Calculations on ordered In0.5Ga0.5F2 (C2/c) with r2SCAN+rVV10 yield an average electron effective mass of 0.59 m₀.
With r2SCAN+rVV10, we obtain for BiGaAl2S6 (C2/c) a magnitude of C_Q(Ga) of 16.6 MHz, a max. NQR freq. (Ga) of 8.42 MHz, an electric field gradient (EFG) V_zz at aluminum nuclei of -2.63 ×10²¹ V/m², an Al quadrupolar asymmetry parameter η_Q of 0.51, a magnitude of C_Q(Al) of 9.33 MHz and a max. NQR freq. (Al) of 2.68 MHz.
Calculations on C16H12ClN3S (P-1) with HSE06 yield a calculated minimum vertical gap between the valence and conduction bands of 2.88 eV and a calculated band gap with SOC of 2.88 eV.
With r2SCAN+rVV10 shifted to the HSE06 gap, we obtain for K2TeSe2 (Cmc2_1) a real part of the refractive index for E ∥ a at 589 nm of 3.99, a n_b(589 nm) of 2.31 and a c-axis refractive index at 589 nm of 3.27.
Calculations on HfTiIr2As2 (Pm) with r²SCAN yield a ΔH_f of -1.0 eV/atom.
With r²SCAN, we obtain for Sc6InSn (P4/mmm) an ε″ (interband, 0.5 eV) of 61, an ε″ (interband, 0.75 eV) of 38, an ε″ (interband, 1 eV) of 27, an ε″ (interband, 1.25 eV) of 22, an ε″ (interband, 1.5 eV) of 16 and an ε″ (interband, 2 eV) of 15.
Calculations on Sc2PtAu (Amm2) with r²SCAN yield an unscreened plasma frequency of 4.07 eV, an rms band velocity at the Fermi level of 4.63 ×10⁵ m/s, an interconnect figure of merit ρλ of 14.8 ×10⁻¹⁶ Ω m², a lowest plasma frequency ω_p of 3.38 eV, a largest principal plasma frequency of 4.40 eV and a product of resistivity and electron mean free path along the most favourable axis of 12.5 ×10⁻¹⁶ Ω m².
Calculations on C10H8Cl4N2Zn (P-1) with r2SCAN+rVV10 yield an electric field gradient (EFG) V_zz at zinc nuclei of -2.17 ×10²¹ V/m², a Zn quadrupolar asymmetry parameter η_Q of 0.73, a magnitude of C_Q(Zn) of 6.39 MHz and a max. NQR freq. (Zn) of 1.77 MHz.